Calculated properties

crystal, symmetry, theory, result
monoclinic BaZn2, C2/m, r2SCAN meta-GGA, resistivity times mean free path along worst axis 76.2 ×10⁻¹⁶ Ω m²
Ni2Ir, C2/m, r2SCAN meta-GGA, resistivity times mean free path along worst axis 10.4 ×10⁻¹⁶ Ω m²; spin polarisation of current 23 %
Fe3Ta2S8, Pbam, r2SCAN meta-GGA, resistivity times mean free path along worst axis 925 ×10⁻¹⁶ Ω m²; spin polarisation of current -100 %
Ba2Au3InGa4, P-4m2, r2SCAN meta-GGA, resistivity times mean free path along worst axis 34.4 ×10⁻¹⁶ Ω m²
orthorhombic Y4BiSe2, Cmcm, r2SCAN+rVV10, resistivity times mean free path along worst axis 57.4 ×10⁻¹⁶ Ω m²
orthorhombic Y3Ru3Al, Cmcm, r2SCAN meta-GGA, resistivity times mean free path along worst axis 25.7 ×10⁻¹⁶ Ω m²
tetragonal LaIn2Al, P4/mmm, r2SCAN meta-GGA, resistivity times mean free path along worst axis 14.0 ×10⁻¹⁶ Ω m²
monoclinic Eu3Os2O10, C2/m, r2SCAN meta-GGA, resistivity times mean free path along worst axis 79.6 ×10⁻¹⁶ Ω m²; spin polarisation of current 99 %
monoclinic Y6PdP2Se3, C2/m, r2SCAN meta-GGA, resistivity times mean free path along worst axis 36.6 ×10⁻¹⁶ Ω m²
tetragonal LaY3B24, P4/mmm, r2SCAN meta-GGA, resistivity times mean free path along worst axis 19.1 ×10⁻¹⁶ Ω m²
orthorhombic Mg5Sn2Ge2, Cmce, r2SCAN meta-GGA, resistivity times mean free path along worst axis 337 ×10⁻¹⁶ Ω m²
tetragonal Y2NiCu3Al4, P-4m2, r2SCAN meta-GGA, resistivity times mean free path along worst axis 15.3 ×10⁻¹⁶ Ω m²
orthorhombic Hf2Zr3Zn3, Immm, r2SCAN meta-GGA, resistivity times mean free path along worst axis 37.3 ×10⁻¹⁶ Ω m²
tetragonal Hf2MoIr, P4/mmm, r2SCAN meta-GGA, resistivity times mean free path along worst axis 16.2 ×10⁻¹⁶ Ω m²
tetragonal Ti5MoPd4, P4/mmm, r2SCAN meta-GGA, resistivity times mean free path along worst axis 18.7 ×10⁻¹⁶ Ω m²
orthorhombic CaMg5, Cmmm, r2SCAN meta-GGA, resistivity times mean free path along worst axis 11.6 ×10⁻¹⁶ Ω m²